Computed values

cubic perovskite PbHfO3, optimization started from an orthorhombic Pmmm cell; DFT (PBE); energy relative to the Pm-3m phase: 0.00 meV per atom
tetragonal PbTiO3; SevenNet-0 (machine-learned potential); energy relative to the Pm-3m phase: -39.43 meV per atom
YAlO3 (R-3c); optB88-vdW; energy relative to the Pm-3m phase: -100.3 meV per atom
orthorhombic SrSnO3 (Pnma); rigid-ion Morse (force field); energy relative to the Pm-3m phase: -4.66 meV per atom
cubic PbZrO3 (Pm-3m), started as Pmmm; DFT (PBE); energy relative to the Pm-3m phase: 0.00 meV per atom
cubic perovskite PbSnO3, optimization started from an orthorhombic Pmmm cell; r2SCAN meta-GGA (remark: doubtful: it includes the strain energy of another functional's geometry); energy relative to the Pm-3m phase: -0.05 meV per atom
SrZrO3 (P4mm); LAK; energy relative to the Pm-3m phase: -2.47 meV per atom
Sb (P63/mmc); SCAN (remark: doubtful: it includes the strain energy of another functional's geometry); energy relative to the Pm-3m phase: 107.2 meV per atom